At the transition-state theory on RPBE with PBEsol's prefactor level, a single Ir adatom at a B step (with a triangular microfacet) of Ru(0001) (remark: the same calculation in r2SCAN+rVV10 missed its lab check on barriers) shows a step-down hop rate per path at 25 °C of 840000 s⁻¹, a step-down hop rate per path at 100 °C of 1.6e+07 s⁻¹, a step-down hop rate per path at 250 °C of 4.5e+08 s⁻¹ and a step-down hop rate per path at 400 °C of 2.9e+09 s⁻¹.
At the rev-vdW-DF2 with HSE06 band edges level, interstitial Ti in FeSi-type RuSi (P213) (with the pure elements as reservoirs) (remark: an unsure finite-size correction; a lower state may be missing; the guest may have taken a host atom's site; not checked against measurements) shows a formation energy ΔEf with the Fermi level at the center of the bandgap of 4.43 eV and a most stable charge state with the Fermi level at midgap of 2 e.
According to rev-vdW-DF2, the reaction CHCHCCH* → CHCHC* + CH* on Rh(211) (remark: not checked against measurements) has a reaction energy with each species adsorbed separately of -0.59 eV.
According to HSE06, a near-interface dangling-bond defect on a Si atom bonded to three other Si atoms, in Al-doped HfO₂/SiO₂ on (001) silicon (0.7 Å into the Si from interface 4, the lower (001) face of Si against SiO2) (remark: one site in one model; this method failed its lab check) has a spacing of the (q/q−1) and (q+1/q) charge transition levels, U_eff = ε(q/q−1) − ε(q+1/q), at q = 0 of 0.89 eV.
According to r²SCAN+rVV10, the reaction O-H* + Hf(NMe2)4 → O-Hf(NMe2)3* + HNMe2 (Hf(NMe2)4 = tetrakis(dimethylamido)hafnium) at a full inhibitor layer of aniline (bound by aniline + OH* → C6H6N* + H2O; 4.3 per nm²) on amorphous InGaZnO4 with 6.9 OH per nm² (1.16 nm² cell) (remark: may be too low, as electrons probably enter the slab's coarsely sampled conduction band; one patch of a glass that a learned potential made; the slab has a lower form) has a Bader charge on the reacting O atom in the transition state of -1.29 e, a Bader charge on the reacting H atom in the transition state of 0.53 e, a Bader charge on the reacting Hf atom in the transition state of 2.50 e and a Bader charge on the reacting N atom in the transition state of -1.21 e.
According to HSE06, ZrO₂ (polar orthorhombic Pca2₁) doped with Cr on 18.8% of the cation sublattice and charge-balanced by vacancies on 4.69% of O sites (stress-free, one quasi-random Zr26Cr6O61 cell) (remark: not checked against measurements; the polar phase is strongly distorted) has a theoretical band gap (counting any defect levels) of 3.90 eV.
According to r²SCAN + Boltzmann transport with a constant mean free path, LaPdHg (P-62m) (r2SCAN structure) (remark: this method missed its lab check; the bands' parts of the mean Hall coefficient nearly cancel, so unequal scattering could change even its sign) has an ordinary Hall coefficient for B ∥ a and ωcτ ≪ 1 at 295 K (RH < 0 for electrons) of -0.574 ×10⁻¹⁰ m³/C, a low-field ordinary Hall coeff. (295 K, B ∥ c, n-type negative) of -0.980 ×10⁻¹⁰ m³/C and an ordinary Hall coefficient R0 in the weak-field limit at 295 K, averaged over directions (negative for electron-like carriers) of -0.709 ×10⁻¹⁰ m³/C.
At the r²SCAN+rVV10 level, MoCl5 adsorbed on a full inhibitor layer of acetic acid (bound by AcOH → C2H3O2* + ½ H2; 6.7 per nm²) on bare (111) face of copper (1.48 nm² cell) (remark: not checked against measurements; the adsorbed precursor is ionized, so this holds only at about one per cell) shows a molecular adsorption energy (negative if bound) of -1.30 eV.
According to ωB97X-D3(BJ), the gas-phase silylation reaction SiH₂Cl₂ + SiH₄ → SiH₃SiH₂Cl + HCl has a d(Si-Cl) for the reacting bond of reactant 1 of 2.04 Å, a Mayer bond order of the reacting Si-Cl bond in the first reactant of 1.18, a Hirshfeld stockholder charge of the first reactant's silicon atom of 0.35 e, a bond distance d(H–Si) (reactant 2, reacting bond) of 1.48 Å and a Mayer bond order of the reacting H-Si bond in the second reactant of 0.96.
At the HSE06 ΔSCF on r²SCAN+rVV10 geometries level, a surface Al atom (bonded to 3 O, and to O of the adsorbate; 0.3 Å above the adsorbate-free surface's top heavy atom) beside intact adsorbed acetylacetone (enol) on clean α-Al₂O₃(0001) (coverage 0.73 per nm²) (remark: its calibration, in a metal, may not carry over; at best metastable, as a reacted form is lower) shows an EB(Al 2p3/2) (adsorbate-free surface E_vac = 0, calibrated to one experimental line) of 78.58 eV.
According to transition-state theory on PBE0-D3(BJ) on r²SCAN+rVV10 geometries, one Xe atom in glassy SiO₂ of low density (remark: not checked against measurements; the glass is a bond-switching model; may hold only below about 10^4 Pa; uncertain by an order of magnitude or more; a real film may be far more permeable; in some cells the top is approximate, as no saddle converged) has a log10 P (P in mol m⁻¹ s⁻¹ Pa⁻¹, dilute gas, 25 °C, median of 5 cells) of -20.8.
According to PBEsol, Hf₀.₅Zr₀.₅O₂ (polar orthorhombic Pca2₁) doped with Zn on 9.38% of the cation sublattice and charge-balanced by vacancies on 4.69% of O sites (stress-free, one quasi-random Zr15Hf14Zn3O61 cell) (remark: not checked against measurements) has a one third of the trace of the optical dielectric tensor of 5.21.